When TiNbPd<sub>8</sub> [P4/m] is calculated with PET-MAD-S 1.6 (machine-learned potential), the volume is 15.2 Å³/atom.